[r2SCAN] In2GaAlAs4 (P3m1), Si_Al defect, on 1 of 4 sublattice sites: ΔE_sub = 1.9 eV
[r²SCAN+rVV10] TiTa3Co7Cu (P3m1), Ir_Co defect (next to 6 Co), on 1 of 21 sublattice sites: N(E) within ~0.4 eV of EF = 1.020 states/eV per atom, spin polarization P close to the Fermi level = -6.44 %, total magnetic moment per cell = 30.25 Bohr magnetons, maximum local spin moment = 1.669 Bohr magnetons